formula  symmetry  case  theory  γ_surf [J m-2]
RbCu3Se2  C2/m  (310) surface  DFT-r2SCAN  0.30
Ca3PdSi3  Cmcm  (041) surface  DFT-r2SCAN  0.97
Ca2InSbN4  Pmn2_1  (010) surface  DFT-r2SCAN  0.95
NbPtSi  Pnma  (001) surface  DFT-r2SCAN  2.32
Y12Ni6Pb  Im-3  (100) surface  DFT-r2SCAN  1.21
B20 osmium monosilicide  -  (201) surface  DFT-r2SCAN  2.42
Fe5Ga2Si  C2/m  (100) surface  DFT-r2SCAN  1.55
Cs2LiNbTe4  Fddd  (011) surface  r2SCAN+rVV10  0.19